When a surface Cu atom (bonded to 9 Cu, and to C of the adsorbate; 0.1 Å above the adsorbate-free surface's top heavy atom) beside intact adsorbed CF3 on bare (111)-oriented copper surface (coverage 1.14 × 10¹⁴ cm⁻²) is calculated with RPBE ΔSCF on r²SCAN+rVV10 geometries (remark: its lab check passed, but had no case like this), the copper 2p3/2 electron binding energy below the Fermi level after calibration against a single experimental peak is 932.96 eV and the ΔBE(Cu 2p3/2) vs. the substrate peak is 0.15 eV.